Simulation summary

Formula  Symmetry  Theory  Remark  Result  experiment
In5Bi3  I4/mcm  DFT-LDA  -  cell volume per atom 27.0 Å³ per atom  -
ScTi4N5(3 1 0) slab  No. 87  r²SCAN  -  electron work function 2.53 eV  -
CaWO4 (calcium tungstate)  No. 88  r²SCAN  -  calculated density 6.13 g cm⁻³; E_compound − E_competing phases -135 meV/atom; cohesive energy 6.44 eV per atom  density 6.06 g/cm³ (phosphor)
AgMg2InTe4  No. 121  r2SCAN+rVV10, without spin-orbit coupling, at 300 K  -  m*_DOS,e 0.17 mₑ; DOS effective mass md* for holes 2.56 mₑ  -
HfWRe  No. 74  r²SCAN  -  bulk modulus B0 254 GPa  -
Ba4Pd(1 0 0) slab  No. 10  r²SCAN  -  surface energy σ 0.26 J/m2  -
Ca8Mg8(AsO4)7(PO4)F8  No. 5  r2SCANh  -  calculated electronic band gap 6.22 eV  -
spinel magnesium scandium selenide  -  r2SCAN+rVV10  no self-trapped carrier was found  STH binding energy 0.00 eV  -